Computed values

Task: estimate the EAM (force field) result for an Au3Ag2(110) slab [I4/mmm] (6.1 Å thin film).
Answer: surface energy σ 1.02 J m-2

Task: estimate the PBEsol result for AlIn3PAsSb2 [Amm2].
Answer: polycrystalline longitudinal elastic wave velocity v_l 4.108 km/s, transverse sound velocity v_t of the polycrystalline aggregate 2.218 km/s and θ_D from elastic constants 239.6 K

Task: estimate the HSE06 result for a NbNiGe(100) slab [Pnma] (9.4 Å thin film).
Answer: E_vac − E_F 4.76 eV

Q: What does GAM give for an Ir5Rh(110) slab [Amm2] (3.5 Å thin film)?
A: The E_vac − E_F is 4.85 eV.

Q: What does MACE-MPA-0 (machine-learned potential) give for the (001) surface of Ba2AuO4 [I4/mmm] (19.3 Å film)?
A: The surface energy σ is 0.47 J m-2.

Task: estimate the TM result for W on the Ti site (WTi) in Ti2Pt9In [P4/mmm] (1 out of 4) (remark: doubtful: it includes the strain energy of another functional's geometry).
Answer: substitution energy E_sub 2.87 eV

Task: estimate the revTPSS result for a Ba2HfO4(001) slab [I4/mmm] (13.3 Å thin film) (remark: doubtful: it includes the strain energy of another functional's geometry).
Answer: surface energy σ 0.50 J m-2

Q: What does r2SCAN+SOC give for a CaHgO2(11-20) slab [R-3m] (7.1 Å thin film)?
A: The VBM depth below vacuum is 5.17 eV.